## diamond cubic silicon in Fd-3m, Rh_Si, neutral, 1 unpaired electron, 1e20 defects/cm³
HSE06 (partly with r2SCAN force constants) + T-matrix and Boltzmann transport results
remark: the same calculation in r2SCAN missed its lab check; leaves out scattering by the defect's spin or reorientation; rough, as its electronic state depends on the k-points
lattice thermal conductivity at 300 K (free paths limited by boundaries to 20 nm): 12.5 W/(m K)
lattice thermal conductivity at 300 K (free paths limited by boundaries to 100 nm): 22.2 W/(m K)
lattice thermal conductivity at 300 K (free paths limited by boundaries to 1000 nm): 29.1 W/(m K)

## Al(CH3)3* dissociation to Al(CH3)2* and CH3* on the Al-terminated Al3Ta(110) surface at a precoverage of 5.7 I nm⁻², 1.4 nm² cell
harmonic transition-state theory on RPBE//rev-vdW-DF2 results
remark: an adsorbed state may be short-lived; the layer rearranges into a higher form than its reference, and a lower one may exist; only an estimate, as no saddle converged
log10 of the backward rate constant in s⁻¹ (300 °C, per site at unit coverages): 7.4

## amorphous indium gallium zinc oxide with an atomic ratio of In:Ga:Zn = 5:1:3, O atom (bonded to 4 In; to 3 In without the defect; 3.80 Å from the defect) at interstitial H (charge -1; as a hydroxyl; nearest metals In at 2.5 Å, In at 2.5 Å, Zn at 2.5 Å, In at 2.6 Å and In at 2.7 Å)
DFT-r2SCAN results
remark: not checked against measurements; a learned potential made the glass; it may ionize in a larger cell; metals trap two of the electrons, and in HSE06 such forms are almost never as stable as charge +1; includes a lasting rearrangement of the glass; without the cell's charged background, about 0.2 eV higher per unit of positive charge; with the core hole its sign may differ
initial-state O 1s binding-energy shift (relative to its element's mean in the defect-free film): -0.21 eV
initial-state O 1s binding-energy shift (relative to the same atom without the defect): 0.12 eV

## amorphous InGaZnO4 (cooled at 3 K/ps), O atom (bonded to 2 In and 1 Ga; 3.57 Å from the defect) at interstitial H (charge -1; as a hydroxyl; nearest metals Zn at 2.5 Å, In at 2.6 Å, In at 2.7 Å, In at 2.7 Å and In at 2.7 Å)
DFT-r2SCAN results
remark: not checked against measurements; a learned potential made the glass; metals trap two of the electrons, and in HSE06 such forms are almost never as stable as charge +1; includes a lasting rearrangement of the glass; without the cell's charged background, about 0.2 eV higher per unit of positive charge; with the core hole its sign may differ
initial-state O 1s binding-energy shift (relative to its element's mean in the defect-free film): -0.20 eV
initial-state O 1s binding-energy shift (relative to the same atom without the defect): -0.04 eV

## alpha-alumina, La_Al-C_O complex, charge +1, spin 1/2, about C1 symmetry, nucleus: O with 1 C at 1.45 Å and 2 Al at 1.86 to 1.98 Å, 1.45 Å from the atom with the most spin
DD-PBE0 on HSE06 geometries results
remark: this charge is never the stable one
isotropic ¹⁷O hyperfine coupling a: -8.75 MHz
axial ¹⁷O hyperfine coupling b (A∥ = a + 2b): -11.9 MHz
quadrupole coupling eQVzz/h of ¹⁷O: -8.64 MHz
net spin on the atom (in its Voronoi cell): 0.062 electrons

## CH3* → CH2* + H* on Si/Ti-terminated Ti5Si3(0001)
harmonic transition-state theory on rev-vdW-DF2 results
remark: this method missed its lab check on barriers; the program warned about an electronic state
log10 of the forward rate constant in s⁻¹ (200 °C): 3.4
log10 of the forward rate constant in s⁻¹ (300 °C): 5.2
log10 of the forward rate constant in s⁻¹ (400 °C): 6.5
log10 of the backward rate constant in s⁻¹ (300 °C, per site at unit coverages): -2.0

## ordered inverse spinel zinc orthostannate in P4122, P_i
DFT-r2SCAN results
distance from the P atom to its nearest neighbour, O (charge +5): 1.53 Å
distance from the P atom to its nearest neighbour, O (charge +3): 1.57 Å
distance from the P atom to its nearest neighbour, O (charge +1): 1.58 Å

## hexagonal tantalum nitride in P-6m2, vacancy-assisted calcium migration, on Ta's site, paired with a vacancy of Ta, rich limits set by the pure elements or spontaneous vacancies, ignoring other compounds
DFT-r2SCAN results
remark: this method missed its lab check; a structure wasn't relaxed in its final electronic state; diffusion in real samples may be far faster
activation energy of diffusion with equilibrium vacancies (Ta-rich): 6.66 eV
activation energy of diffusion with equilibrium vacancies (N-rich): 4.00 eV

## monoclinic (P21/c) ZrO2 supercell with 6.25 Al atoms per 100 cation sites and 1.56 compensating vacancies per 100 O sites, with the dopants filling consecutive cation planes stacked along [001] of the polar phase, stress-free, Zr30Al2O63 cell
r2SCAN+rVV10 results
mean Born effective charge of Al: 3.29 e
mean Born effective charge of Zr: 5.24 e
mean Born effective charge of O: -2.60 e

## zb-ZnS(110) at one H2S per top-layer Zn, with 1/3 of the H2S dissociated into SH and H, reaction S-H* + Ti(NMe2)4 → S-Ti(NMe2)3* + HNMe2 (first ligand exchange), 1.22 nm² cell
RPBE//r2SCAN+rVV10 results
remark: r2SCAN+rVV10 missed its lab check on barriers; no saddle was found; the barrier from the intact adsorbed state is unknown; the reference surface relaxed to a lower form
overall barrier (largest rise from any state to a later one, desorption included): 0.07 eV

## the reaction Ni(CH2CHCH2)(Cp)* → Ni(CH2CHCH)(Cp)* + H* on Si-terminated NiSi2(111) precovered with 5.2 CH2CHCH2 per nm², 1.15 nm² cell
optB88-vdW//rev-vdW-DF2 results
remark: the same calculation in rev-vdW-DF2 missed its lab check on clean surfaces' barriers; the layer has a lower arrangement that the search missed; the surface itself rearranges; counts from the reactant's rearranged layer; the top may be too high, as its layer is in a higher form than the reactant's; the search may have missed a lower arrangement of the layer; it binds differently on the clean surface
energy of the transition state less that on the clean surface, both relative to the gas: 1.71 eV

## adsorbed HfH(NH)F on Hf/N-terminated HfN(100)
r2SCAN+rVV10//rev-vdW-DF2 results
remark: the same calculation in rev-vdW-DF2 missed its lab check
formation energy (against Hf(s), HF(g), NH3(g) and H2(g)): -4.47 eV

## m-phase ZrO2 (P21/c) containing germanium at 6.25% and tin at 6.25% of all cations, stress-free, one quasi-random Zr28Ge2Sn2O64 cell
DFT-PBEsol results
mean static permittivity (at fixed strain): 20.5
lowest principal static permittivity (at fixed strain): 16.9
middle principal static permittivity (at fixed strain): 20.5
highest principal static permittivity (at fixed strain): 24.3

## amorphous indium gallium zinc oxide with an atomic ratio of In:Ga:Zn = 2:1:3, In atom (with a share of the trapped electrons; neighbours O at 2.13, 2.36, 2.37 and 2.41 Å; nearest metal Zn at 3.17 Å; 2.02 Å from the defect) at an O vacancy (charge 0; the missing O was bonded to 2 In and 1 Zn; nearest metals In at 2.0 Å, Zn at 2.3 Å, In at 2.6 Å, Zn at 2.6 Å and In at 3.0 Å)
HSE06 on r2SCAN geometries results
remark: such values missed their lab check, which had only other elements; a learned potential made the glass; it may ionize in a larger cell
quadrupole coupling C_Q of ¹¹⁵In: -254 MHz
field-gradient asymmetry η: 0.29

## zinc-blende cadmium telluride in F-43m, H_i-V_Cd complex, in its lowest form at each charge
DFT-HSE06 results
remark: not checked against measurements
relaxation volume (charge -1, Fermi level at the valence band top): -16.2 Å³
relaxation volume (charge -1, Fermi level at the conduction band bottom): -30.0 Å³
slope of the formation energy with tensile biaxial strain in the (001) plane (charge -1, Fermi level at the valence band top): 28 meV/%
slope of the formation energy with tensile strain under uniaxial stress along [110] (charge -1, Fermi level at the valence band top, minimum over orientations): 10 meV/%
slope of the formation energy with tensile strain under uniaxial stress along [110] (charge -1, Fermi level at the valence band top, maximum over orientations): 18 meV/%

## beta-silicon nitride, Mg_Si-C_Si complex, charge -1, spin 1/2, about C1 symmetry, nucleus: Si with 4 N at 1.70 to 1.74 Å, 1.7 Å from the atom with the most spin
DFT-HSE06 results
remark: the isotropic part lacks core polarization
principal ²⁹Si hyperfine value (smallest in size): 26.8 MHz
principal ²⁹Si hyperfine value (middle in size): 28.4 MHz
principal ²⁹Si hyperfine value (largest in size): 29.9 MHz

## single Pb atom on freestanding GaS monolayer with one S vacancy in the top S layer
HSE06+rVV10 on r2SCAN+rVV10 geometries results
remark: the same calculation in r2SCAN+rVV10 missed its lab check
binding energy (at its deepest site, against the free atom, positive if bound): 2.52 eV
energy relative to the free atom (at the transition state for passing through): 0.60 eV
energy relative to an adatom on the pristine sheet (at its deepest site): -1.76 eV
energy relative to an adatom on the pristine sheet (at the transition state for passing through): 1.35 eV

## RhCl(PF3)2(ads) → RhCl(PF3)(ads) + PF3(ads) on Rh(211)
harmonic transition-state theory on RPBE//rev-vdW-DF2 results
remark: a bond is so stretched that an adsorbate may be little more than its pieces; it probably has a faster way to split; no saddle, as the path falls straight to the products
log10 of the forward rate constant in s⁻¹ (200 °C): 10.4
log10 of the forward rate constant in s⁻¹ (300 °C): 10.8
log10 of the forward rate constant in s⁻¹ (400 °C): 11.1

## gas-phase dissociation Cr(CO)4(NCMe) → Cr(CO)3(NCMe) + CO, NCMe: acetonitrile
PBE0-D3(BJ)//ωB97X-D3(BJ) results
remark: not checked against measurements
bond dissociation energy at 0 K: 1.40 eV

## rutile tin dioxide in P42/mnm, N_O, net spin 1 μB at charge +4 and 2 μB at charge +3, in a metastable form at charge +3
HISS results
remark: it has rearranged away from the named sites; the same atoms are lower as another defect; one charge is never the lowest (negative U); from an extrapolated curve; such barriers missed their lab check, and real ones can be far lower
classical capture barrier from the configuration-coordinate curves (electron capture at charge +4): 0.00 eV
Marcus capture barrier (electron capture at charge +4): 0.00 eV
Marcus capture barrier (hole capture at charge +3): 0.99 eV

## gaseous BMe2Ph, name: dimethyl(phenyl)borane
ωB97M-V//ωB97X-D3(BJ) results
change in the cation's energy on relaxing from the neutral's geometry: -0.36 eV

## solid Ca(C11H21N2)2 (C11H21N2 has SMILES CC(=CC(C)=NC(C)C)[N-]C(C)C), molecular crystal, space group C2/c, 6 formula units per primitive cell
rev-vdW-DF2 results
remark: this method missed its lab check on differences between like compounds; this functional's sublimation energies depend on the pseudopotentials
static sublimation energy (no vibrations): 148.7 kJ/mol
sublimation enthalpy at 298 K (estimated as the static energy minus 2RT): 143.7 kJ/mol
energy to separate the crystal into unrelaxed molecules: 153.2 kJ/mol
energy change of a free molecule on relaxing from its shape in the crystal: -4.5 kJ/mol

## w-aluminum nitride, Al_i, net spin 0 μB at charge +3 and 1 μB at charge +2, in a metastable form at charge +2
DFT-r2SCAN results
remark: one charge is never the lowest (negative U); one vibration describes it poorly; such values missed their lab check
Huang Rhys factor (charge +3, from the geometry of charge +2): 43
effective phonon energy (charge +3, along the +3/+2 configuration coordinate): 35 meV
effective phonon energy (charge +2, along the +3/+2 configuration coordinate): 31 meV
emission width at 0 K (hole capture at charge +2): 0.46 eV

## amorphous In-Ga-Zn oxide (In:Ga:Zn = 3:2:1), O atom (neighbours Ga at 1.83 Å (which has 4 O), Zn at 2.06 Å (4 O), In at 2.14 Å (5 O), Zn at 2.16 Å (5 O); 2.58 Å from the defect) at an O vacancy (charge +2; the missing O was bonded to 2 In and 1 Ga; nearest metals In at 2.2 Å, Ga at 2.3 Å, In at 2.6 Å, In at 3.0 Å and Ga at 3.4 Å)
r2SCAN with a full core hole results
remark: such values missed their lab check; a learned potential made the glass
shift of the onset of the O K-edge absorption (relative to the same atom without the defect): -0.44 eV
shift of the centroid of the O K-edge absorption (relative to the same atom without the defect): -0.26 eV